Relaxed structures from a DFT study of interstitial Zn at the Al core of the 30° Shockley partial in AlSb (F-43m)

They can include metastable forms and reference structures, such as a clean host or a free molecule. Learned potentials proposed many of the starting structures, and made any amorphous part.

The defect in the perfect supercell (Al288Sb288Zn, charge +1, net moment 1 μB), relaxed in r2SCAN:
577
Lattice="22.7057 -21.4071 0 22.7057 21.4071 0 0 0 17.4789" pbc="T T T"
Sb 22.704 -18.73 0
Al 25.227 -17.84 0
Sb 17.659 -15.161 -0.001
Sb 25.225 -15.164 0
Al 20.181 -14.27 0
Al 27.746 -14.274 0.002
Sb 12.614 -11.595 -0.001
Sb 20.18 -11.595 -0.001
Sb 27.74 -11.597 0.002
Al 15.136 -10.703 -0.001
Al 22.702 -10.703 0
Al 30.255 -10.7 0.014
Sb 15.136 -8.027 -0.001
Sb 22.703 -8.028 -0.001
Sb 30.267 -8.026 -0.001
Al 10.092 -7.136 0
Al 17.658 -7.136 0
Al 25.224 -7.134 0
Al 32.781 -7.123 0.023
Sb 10.091 -4.461 0
Sb 17.659 -4.46 0
Sb 25.226 -4.459 -0.001
Sb 32.794 -4.452 -0.002
Sb 40.367 -4.452 0.002
Al 5.048 -3.567 0
Al 12.614 -3.571 0
Al 20.181 -3.57 -0.001
Al 27.746 -3.565 0
Al 35.311 -3.55 0.012
Sb 5.045 -0.892 0
Sb 12.613 -0.894 0
Sb 20.183 -0.894 0
Sb 27.75 -0.891 -0.001
Sb 35.318 -0.88 0.001
Sb 42.889 -0.888 0
Al 0.002 0.002 0
Al 7.568 -0.003 0
Al 15.137 -0.007 0.001
Al 22.705 -0.002 0
Al 30.271 0.003 0
Al 37.843 0.007 0.001
Sb 7.566 2.674 0
Sb 15.138 2.671 0.002
Sb 22.707 2.674 0
Sb 30.274 2.677 0
Sb 37.842 2.68 -0.001
Al 10.089 3.559 0.001
Al 17.661 3.559 -0.001
Al 25.23 3.567 0
Al 32.796 3.571 0
Al 40.366 3.572 0
Sb 10.086 6.24 0.002
Sb 17.665 6.24 0.002
Sb 25.231 6.242 0
Sb 32.797 6.245 -0.001
Al 12.613 7.105 0
Al 20.19 7.131 -0.001
Al 27.754 7.136 0
Al 35.319 7.138 -0.001
Sb 12.605 9.8 0.017
Sb 20.19 9.809 0.002
Sb 27.753 9.811 0
Al 22.716 10.705 -0.001
Al 30.276 10.704 0
Sb 15.146 13.395 0.015
Sb 22.711 13.38 0.002
Sb 30.275 13.379 0
Al 17.69 14.284 -0.001
Al 25.236 14.273 0.001
Sb 25.23 16.948 0
Al 20.19 17.845 0.001
Al 15.171 10.681 0.063
Al 21.443 -17.837 2.185
Sb 21.442 -15.162 2.184
Sb 29.009 -15.165 2.186
Al 16.398 -14.269 2.184
Al 23.964 -14.271 2.186
Sb 16.397 -11.594 2.184
Sb 23.962 -11.596 2.185
Sb 31.53 -11.599 2.187
Al 11.353 -10.703 2.184
Al 18.919 -10.703 2.184
Al 26.482 -10.703 2.188
Al 34.042 -10.691 2.209
Sb 11.352 -8.028 2.185
Sb 18.92 -8.027 2.184
Sb 26.486 -8.027 2.184
Sb 34.051 -8.021 2.194
Al 13.875 -7.137 2.184
Al 21.442 -7.136 2.184
Al 29.005 -7.132 2.188
Al 36.565 -7.122 2.208
Sb 6.307 -4.46 2.185
Sb 13.875 -4.461 2.185
Sb 21.443 -4.461 2.184
Sb 29.009 -4.458 2.184
Sb 36.582 -4.452 2.185
Al 8.83 -3.57 2.185
Al 16.397 -3.571 2.185
Al 23.964 -3.568 2.184
Al 31.529 -3.563 2.187
Al 39.107 -3.56 2.189
Sb 1.261 -0.891 2.185
Sb 8.829 -0.893 2.185
Sb 16.398 -0.894 2.185
Sb 23.966 -0.892 2.184
Sb 31.534 -0.889 2.184
Sb 39.105 -0.887 2.185
Al 3.785 0 2.185
Al 11.352 -0.005 2.185
Al 18.921 -0.004 2.184
Al 26.488 0 2.184
Al 34.055 0.007 2.187
Al 41.629 0.004 2.185
Sb 3.783 2.676 2.185
Sb 11.351 2.673 2.186
Sb 18.923 2.673 2.185
Sb 26.49 2.676 2.184
Sb 34.057 2.681 2.185
Sb 41.626 2.679 2.184
Al 6.305 3.565 2.186
Al 13.874 3.559 2.186
Al 21.446 3.565 2.185
Al 29.013 3.569 2.185
Al 36.581 3.572 2.185
Sb 13.876 6.24 2.19
Sb 21.447 6.242 2.185
Sb 29.014 6.244 2.185
Sb 36.581 6.246 2.184
Al 8.825 7.131 2.189
Al 16.403 7.112 2.191
Al 23.971 7.134 2.185
Al 31.536 7.137 2.184
Sb 16.43 9.79 2.232
Sb 23.97 9.81 2.185
Sb 31.536 9.812 2.184
Al 18.946 10.708 2.191
Al 26.494 10.704 2.185
Sb 18.926 13.381 2.189
Sb 26.492 13.379 2.186
Al 21.453 14.276 2.186
Al 29.015 14.272 2.185
Sb 21.447 16.95 2.186
Al 23.971 17.842 2.185
Sb 22.704 -18.73 4.369
Al 25.227 -17.839 4.37
Sb 17.659 -15.161 4.369
Sb 25.226 -15.164 4.37
Al 20.181 -14.27 4.369
Al 27.747 -14.273 4.371
Sb 12.614 -11.595 4.369
Sb 20.18 -11.595 4.369
Sb 27.748 -11.597 4.37
Al 15.136 -10.703 4.369
Al 22.702 -10.703 4.37
Al 30.267 -10.702 4.373
Sb 15.136 -8.027 4.369
Sb 22.703 -8.027 4.369
Sb 30.268 -8.027 4.37
Al 10.092 -7.136 4.37
Al 17.659 -7.136 4.369
Al 25.224 -7.134 4.369
Al 32.785 -7.127 4.379
Sb 10.091 -4.461 4.37
Sb 17.659 -4.461 4.37
Sb 25.226 -4.459 4.369
Sb 32.795 -4.455 4.37
Sb 40.368 -4.455 4.37
Al 5.047 -3.568 4.37
Al 12.614 -3.57 4.369
Al 20.181 -3.57 4.369
Al 27.747 -3.566 4.37
Al 35.316 -3.561 4.372
Sb 5.045 -0.892 4.37
Sb 12.613 -0.894 4.37
Sb 20.183 -0.894 4.369
Sb 27.75 -0.891 4.369
Sb 35.32 -0.888 4.369
Sb 42.889 -0.889 4.369
Al 0.001 0.002 4.37
Al 7.568 -0.002 4.37
Al 15.136 -0.004 4.37
Al 22.705 -0.002 4.369
Al 30.271 0.003 4.369
Al 37.843 0.005 4.37
Sb 7.566 2.674 4.37
Sb 15.137 2.673 4.371
Sb 22.707 2.674 4.369
Sb 30.274 2.677 4.37
Sb 37.842 2.679 4.369
Al 10.088 3.562 4.371
Al 17.662 3.558 4.372
Al 25.23 3.567 4.369
Al 32.796 3.57 4.37
Al 40.365 3.571 4.369
Sb 10.088 6.24 4.371
Sb 17.666 6.235 4.375
Sb 25.23 6.243 4.369
Sb 32.797 6.245 4.37
Al 12.609 7.129 4.373
Al 20.188 7.132 4.37
Al 27.753 7.136 4.37
Al 35.319 7.137 4.369
Sb 12.615 9.807 4.373
Sb 20.193 9.809 4.376
Sb 27.754 9.811 4.369
Al 15.133 10.708 4.385
Al 22.716 10.705 4.372
Al 30.276 10.704 4.369
Sb 15.142 13.381 4.373
Sb 22.708 13.38 4.371
Sb 30.275 13.379 4.37
Al 17.664 14.279 4.373
Al 25.233 14.273 4.37
Sb 25.23 16.948 4.37
Al 20.187 17.844 4.37
Al 21.444 -17.837 6.554
Sb 21.442 -15.162 6.554
Sb 29.01 -15.165 6.555
Al 16.397 -14.269 6.554
Al 23.965 -14.271 6.554
Sb 16.397 -11.594 6.554
Sb 23.965 -11.595 6.554
Sb 31.532 -11.598 6.554
Al 11.353 -10.703 6.554
Al 18.919 -10.703 6.554
Al 26.486 -10.703 6.555
Al 34.05 -10.702 6.554
Sb 11.352 -8.028 6.554
Sb 18.92 -8.027 6.554
Sb 26.485 -8.028 6.554
Sb 34.058 -8.027 6.553
Al 13.875 -7.137 6.554
Al 21.442 -7.135 6.554
Al 29.004 -7.133 6.554
Al 36.577 -7.128 6.553
Sb 6.307 -4.46 6.555
Sb 13.875 -4.461 6.554
Sb 21.443 -4.46 6.554
Sb 29.01 -4.458 6.554
Sb 36.583 -4.455 6.553
Al 8.83 -3.57 6.554
Al 16.397 -3.57 6.554
Al 23.964 -3.568 6.554
Al 31.529 -3.562 6.553
Al 39.105 -3.561 6.554
Sb 1.261 -0.891 6.554
Sb 8.829 -0.893 6.554
Sb 16.398 -0.893 6.554
Sb 23.966 -0.892 6.554
Sb 31.534 -0.888 6.554
Sb 39.105 -0.888 6.554
Al 3.784 0 6.554
Al 11.351 -0.004 6.555
Al 18.922 -0.006 6.554
Al 26.488 0 6.554
Al 34.056 0.003 6.554
Al 41.628 0.005 6.554
Sb 3.782 2.675 6.554
Sb 11.351 2.673 6.555
Sb 18.924 2.67 6.554
Sb 26.49 2.676 6.554
Sb 34.058 2.677 6.554
Sb 41.626 2.679 6.554
Al 6.304 3.565 6.555
Al 13.874 3.562 6.555
Al 21.446 3.564 6.554
Al 29.012 3.569 6.554
Al 36.581 3.571 6.554
Sb 13.875 6.241 6.555
Sb 21.448 6.241 6.554
Sb 29.013 6.244 6.555
Sb 36.581 6.245 6.554
Al 8.825 7.132 6.554
Al 16.398 7.129 6.554
Al 23.971 7.134 6.554
Al 31.536 7.137 6.554
Sb 16.406 9.807 6.554
Sb 23.974 9.81 6.554
Sb 31.536 9.812 6.554
Al 18.928 10.707 6.555
Al 26.496 10.704 6.555
Sb 18.925 13.381 6.555
Sb 26.491 13.38 6.555
Al 21.449 14.275 6.555
Al 29.015 14.272 6.554
Sb 21.446 16.949 6.554
Al 23.97 17.841 6.554
Sb 22.704 -18.73 8.739
Al 25.227 -17.839 8.739
Sb 17.658 -15.161 8.739
Sb 25.226 -15.164 8.739
Al 20.181 -14.27 8.739
Al 27.747 -14.273 8.739
Sb 12.614 -11.595 8.739
Sb 20.18 -11.595 8.739
Sb 27.748 -11.597 8.74
Al 15.136 -10.703 8.739
Al 22.701 -10.703 8.738
Al 30.267 -10.702 8.735
Sb 15.136 -8.027 8.739
Sb 22.703 -8.028 8.739
Sb 30.268 -8.027 8.738
Al 10.092 -7.136 8.739
Al 17.659 -7.136 8.739
Al 25.224 -7.134 8.739
Al 32.785 -7.128 8.727
Sb 10.091 -4.46 8.739
Sb 17.659 -4.46 8.739
Sb 25.226 -4.459 8.739
Sb 32.794 -4.455 8.736
Sb 40.368 -4.455 8.737
Al 5.047 -3.568 8.739
Al 12.614 -3.57 8.739
Al 20.181 -3.57 8.739
Al 27.747 -3.566 8.738
Al 35.316 -3.562 8.734
Sb 5.045 -0.892 8.739
Sb 12.613 -0.894 8.739
Sb 20.183 -0.894 8.74
Sb 27.75 -0.891 8.739
Sb 35.32 -0.888 8.738
Sb 42.889 -0.889 8.738
Al 0.001 0.002 8.739
Al 7.568 -0.002 8.739
Al 15.136 -0.005 8.739
Al 22.705 -0.002 8.739
Al 30.271 0.003 8.739
Al 37.842 0.005 8.738
Sb 7.566 2.674 8.739
Sb 15.137 2.673 8.738
Sb 22.706 2.675 8.74
Sb 30.274 2.677 8.739
Sb 37.842 2.679 8.739
Al 10.088 3.562 8.739
Al 17.662 3.558 8.737
Al 25.229 3.567 8.739
Al 32.796 3.571 8.738
Al 40.365 3.571 8.739
Sb 10.089 6.24 8.738
Sb 17.666 6.235 8.733
Sb 25.23 6.243 8.74
Sb 32.797 6.245 8.739
Al 12.609 7.13 8.737
Al 20.188 7.132 8.739
Al 27.753 7.136 8.74
Al 35.32 7.137 8.739
Sb 12.615 9.808 8.736
Sb 20.194 9.809 8.733
Sb 27.754 9.812 8.74
Al 15.133 10.708 8.722
Al 22.716 10.704 8.737
Al 30.276 10.704 8.74
Sb 15.142 13.381 8.735
Sb 22.708 13.38 8.739
Sb 30.275 13.379 8.739
Al 17.664 14.279 8.736
Al 25.233 14.273 8.74
Sb 25.23 16.948 8.739
Al 20.187 17.844 8.738
Al 21.443 -17.838 10.924
Sb 21.442 -15.163 10.924
Sb 29.01 -15.165 10.924
Al 16.398 -14.269 10.924
Al 23.964 -14.271 10.923
Sb 16.397 -11.594 10.924
Sb 23.962 -11.596 10.923
Sb 31.53 -11.599 10.922
Al 11.353 -10.703 10.924
Al 18.919 -10.703 10.924
Al 26.481 -10.703 10.921
Al 34.042 -10.691 10.901
Sb 11.352 -8.028 10.924
Sb 18.919 -8.027 10.924
Sb 26.485 -8.028 10.924
Sb 34.051 -8.022 10.912
Al 13.875 -7.136 10.924
Al 21.441 -7.136 10.924
Al 29.005 -7.132 10.92
Al 36.564 -7.123 10.899
Sb 6.307 -4.46 10.924
Sb 13.875 -4.46 10.924
Sb 21.443 -4.46 10.924
Sb 29.009 -4.458 10.923
Sb 36.582 -4.452 10.921
Al 8.83 -3.57 10.924
Al 16.397 -3.57 10.924
Al 23.964 -3.568 10.924
Al 31.529 -3.563 10.919
Al 39.107 -3.56 10.919
Sb 1.261 -0.891 10.924
Sb 8.829 -0.893 10.924
Sb 16.398 -0.894 10.923
Sb 23.966 -0.892 10.924
Sb 31.534 -0.889 10.924
Sb 39.104 -0.888 10.923
Al 3.785 0 10.924
Al 11.352 -0.005 10.924
Al 18.921 -0.004 10.924
Al 26.488 0 10.924
Al 34.054 0.008 10.92
Al 41.629 0.004 10.923
Sb 3.783 2.676 10.924
Sb 11.351 2.673 10.923
Sb 18.923 2.674 10.924
Sb 26.49 2.676 10.924
Sb 34.057 2.681 10.923
Sb 41.626 2.678 10.924
Al 6.305 3.565 10.924
Al 13.874 3.558 10.924
Al 21.446 3.565 10.924
Al 29.012 3.569 10.924
Al 36.581 3.572 10.923
Sb 13.876 6.239 10.92
Sb 21.447 6.242 10.924
Sb 29.014 6.244 10.924
Sb 36.581 6.246 10.924
Al 8.825 7.131 10.92
Al 16.404 7.111 10.917
Al 23.971 7.134 10.924
Al 31.536 7.137 10.924
Sb 16.432 9.789 10.874
Sb 23.97 9.81 10.924
Sb 31.536 9.812 10.924
Al 18.947 10.708 10.917
Al 26.494 10.704 10.925
Sb 18.926 13.381 10.92
Sb 26.492 13.379 10.924
Al 21.453 14.276 10.924
Al 29.015 14.272 10.924
Sb 21.447 16.95 10.923
Al 23.971 17.842 10.924
Al 15.177 10.677 13.043
Sb 22.704 -18.73 13.108
Al 25.227 -17.84 13.108
Sb 17.659 -15.161 13.108
Sb 25.225 -15.164 13.109
Al 20.181 -14.27 13.108
Al 27.746 -14.274 13.107
Sb 12.614 -11.594 13.109
Sb 20.18 -11.595 13.109
Sb 27.74 -11.597 13.107
Al 15.136 -10.703 13.108
Al 22.702 -10.703 13.108
Al 30.254 -10.7 13.094
Sb 15.136 -8.027 13.108
Sb 22.703 -8.028 13.109
Sb 30.267 -8.026 13.108
Al 10.092 -7.136 13.109
Al 17.658 -7.136 13.109
Al 25.223 -7.134 13.108
Al 32.781 -7.124 13.083
Sb 10.091 -4.46 13.109
Sb 17.659 -4.46 13.109
Sb 25.226 -4.459 13.109
Sb 32.793 -4.453 13.108
Sb 40.367 -4.452 13.106
Al 5.048 -3.568 13.109
Al 12.614 -3.57 13.109
Al 20.181 -3.57 13.108
Al 27.746 -3.565 13.108
Al 35.309 -3.55 13.093
Sb 5.045 -0.892 13.109
Sb 12.613 -0.894 13.109
Sb 20.183 -0.893 13.109
Sb 27.75 -0.891 13.109
Sb 35.318 -0.88 13.106
Sb 42.889 -0.889 13.108
Al 0.002 0.002 13.108
Al 7.568 -0.003 13.109
Al 15.137 -0.006 13.108
Al 22.705 -0.002 13.109
Al 30.271 0.003 13.108
Al 37.843 0.007 13.106
Sb 7.566 2.675 13.109
Sb 15.138 2.672 13.108
Sb 22.707 2.675 13.109
Sb 30.274 2.677 13.109
Sb 37.842 2.68 13.108
Al 10.09 3.559 13.108
Al 17.662 3.559 13.11
Al 25.23 3.567 13.109
Al 32.796 3.571 13.108
Al 40.365 3.571 13.108
Sb 10.086 6.24 13.107
Sb 17.665 6.24 13.107
Sb 25.231 6.243 13.109
Sb 32.797 6.246 13.109
Al 12.614 7.103 13.112
Al 20.191 7.131 13.11
Al 27.754 7.136 13.109
Al 35.319 7.138 13.108
Sb 12.607 9.798 13.093
Sb 20.189 9.808 13.107
Sb 27.753 9.811 13.109
Al 22.715 10.705 13.11
Al 30.276 10.704 13.109
Sb 15.147 13.391 13.089
Sb 22.711 13.38 13.107
Sb 30.275 13.38 13.109
Al 17.691 14.284 13.111
Al 25.235 14.273 13.109
Sb 25.23 16.948 13.109
Al 20.19 17.844 13.108
Al 21.445 -17.836 15.294
Sb 21.443 -15.161 15.293
Sb 29.003 -15.17 15.294
Al 16.397 -14.269 15.293
Al 23.965 -14.271 15.294
Sb 16.397 -11.594 15.293
Sb 23.963 -11.595 15.294
Sb 31.48 -11.615 15.293
Al 11.353 -10.703 15.294
Al 18.919 -10.703 15.293
Al 26.483 -10.701 15.294
Al 33.988 -10.725 15.295
Sb 11.352 -8.027 15.294
Sb 18.919 -8.027 15.293
Sb 26.486 -8.027 15.293
Sb 34.04 -8.012 15.293
Al 13.875 -7.137 15.293
Al 21.441 -7.136 15.293
Al 29.004 -7.13 15.293
Al 36.581 -7.062 15.292
Sb 6.307 -4.46 15.294
Sb 13.875 -4.46 15.294
Sb 21.442 -4.46 15.293
Sb 29.008 -4.457 15.293
Sb 36.582 -4.4 15.291
Al 8.83 -3.57 15.294
Al 16.397 -3.571 15.294
Al 23.963 -3.568 15.293
Al 31.527 -3.562 15.293
Al 39.121 -3.549 15.293
Sb 1.261 -0.891 15.294
Sb 8.828 -0.894 15.294
Sb 16.398 -0.894 15.294
Sb 23.966 -0.892 15.293
Sb 31.533 -0.889 15.293
Sb 39.107 -0.879 15.293
Al 3.785 -0.001 15.294
Al 11.351 -0.007 15.294
Al 18.921 -0.005 15.294
Al 26.488 0.001 15.293
Al 34.054 0.006 15.293
Al 41.632 0.008 15.293
Sb 3.78 2.674 15.294
Sb 11.35 2.671 15.294
Sb 18.924 2.673 15.294
Sb 26.49 2.676 15.294
Sb 34.057 2.68 15.293
Sb 41.627 2.681 15.293
Al 13.875 3.548 15.294
Al 6.303 3.561 15.294
Al 21.447 3.564 15.294
Al 29.012 3.569 15.294
Al 36.581 3.571 15.293
Sb 13.875 6.228 15.296
Sb 21.449 6.241 15.294
Sb 29.014 6.244 15.294
Sb 36.581 6.246 15.293
Al 8.819 7.114 15.294
Al 16.397 7.104 15.294
Al 23.972 7.134 15.294
Al 31.536 7.137 15.294
Sb 16.418 9.8 15.295
Sb 23.971 9.81 15.294
Sb 31.536 9.812 15.294
Al 18.952 10.717 15.294
Al 26.495 10.704 15.294
Zn 13.884 11.589 15.285
Sb 18.936 13.386 15.294
Sb 26.492 13.379 15.294
Al 21.464 14.279 15.294
Al 29.015 14.272 15.294
Sb 21.448 16.952 15.294
Al 23.973 17.842 15.294
